Simulation summary

Crystal; Symmetry; Theory; Result
tetragonal ZrScAu2; P4mm; MACE-MPA-0 (machine-learned potential); highest Γ-point phonon frequency of the simulation cell 195.6 cm^-1
orthorhombic Sr2Mg4Bi3Sb; Amm2; HSE06; "highest Γ-point phonon frequency of the simulation cell 295.8 cm^-1; ΔH_mix relative to SrMg2Bi2 (I4/mmm) and SrMg2Sb2 (I4/mmm) 1.102 meV per atom"
tetragonal MgSiSb2; I-42d; SevenNet-l3i5 (machine-learned potential); highest Γ-point phonon frequency of the simulation cell 297.8 cm^-1
trigonal Al4Se3SCl4; P3m1; LDA; "highest Γ-point phonon frequency of the simulation cell 571.4 cm^-1; ΔH_mix relative to AlSCl (P3m1) and AlSeCl (P3m1) 2.118 meV per atom"